Computed values

Pb2O(TeO3) in C2/m
functional: DFT (PBE)
volume: 20.8 Å³/atom

LaAcGa2O6 in R32
functional: DFT (r2SCAN)
density: 8.27 g/cm³
energy above competing phases: 6 meV/atom
cohesive energy: 5.98 eV/atom

LuCo2Al in Fm-3m
functional: DFT (r2SCAN)
net moment: 0.00 μB/atom

Ta6SnSb in Pm-3
functional: DFT (PBE)
volume: 18.7 Å³/atom